DFT results

bare monoclinic-phase HfO2 (-111) substrate, C atom (bonded to 2 F and C, and to Hf of the surface) of intact adsorbed hexafluorobutadiene, coverage 0.76 per nm²
functional: r²SCAN ΔSCF on r²SCAN+rVV10 geometries
remark: its lab check passed, but had no case like this; at best metastable, as a reacted form is lower
C 1s BE (vs. E_vac of the adsorbate-free surface, one-point calibration to experiment): 293.21 eV

a-SiO2 carrying 2.1 trimethylsilyloxy groups and 2.1 OH per square nanometre, C atom (in C7H6O; bonded to 3 C) of reacted benzaldehyde (turned into C8H9O (with CH3 from the slab, on Si)), coverage 0.69 per nm²
functional: PBEsol ΔSCF on r²SCAN+rVV10 geometries
remark: its lab check passed, but had no case like this; one small patch, and a learned potential made the glass; the surface is metastable, as it has a lower form; other products may be lower
C 1s BE (vs. E_vac of the adsorbate-free surface, one-point calibration to experiment): 289.47 eV

bare α-Al2O3(0001), C atom (bonded to 2 H, N and C; 2.9 Å above the adsorbate-free surface's top heavy atom; one of 4 alike) of intact adsorbed Ta(NtBu)(NEt2)3, coverage 0.73 per nm²
functional: r²SCAN ΔSCF on r²SCAN+rVV10 geometries
remark: its lab check passed, but had no case like this; partly dissociated, with a bond stretched by over 18%
C 1s BE (vs. E_vac of the adsorbate-free surface, one-point calibration to experiment): 290.32 eV

pristine AlN(10-10), C atom (in CH3; bonded to 3 H, and to Al of the surface) of reacted AlMe2(OiPr) (split into C4H10AlO (on Al and N) and CH3 (on Al)), coverage 0.59 per nm²
functional: PBEsol ΔSCF on r²SCAN+rVV10 geometries
remark: its lab check passed, but had no case like this; other products may be lower
C 1s BE (vs. E_vac of the adsorbate-free surface, one-point calibration to experiment): 287.83 eV

clean Ru(0001), C atom (bonded to 3 H and N; one of 3 alike) of intact adsorbed AlH3(NMe3), coverage 0.99 per nm²
functional: r²SCAN ΔSCF on r²SCAN+rVV10 geometries
remark: its lab check passed, but had no case like this; the hole is probably overscreened in this small cell; a charge-transfer final state, so the main line may lie higher
BE(C 1s) relative to the Fermi edge with single-line experimental calibration: 287.59 eV

β-Si3N4(0001) with 6.0 NH2 and 6.0 NH per nm², C atom (in C8H21N3Ta; bonded to N and 3 C) of the adsorbed product of the step N-Ta(NtBu)(NEt2)2* + NH3 → N-Ta(NtBu)(NH2)(NEt2)* + HNEt2 (earlier: Ta(NtBu)(NEt2)3 binds at N-H and loses NEt2 as HNEt2), coverage 0.67 per nm²
functional: r²SCAN ΔSCF on r²SCAN+rVV10 geometries
remark: its lab check passed, but had no case like this; the product may have lower forms
C 1s BE (vs. E_vac of the adsorbate-free surface, one-point calibration to experiment): 290.16 eV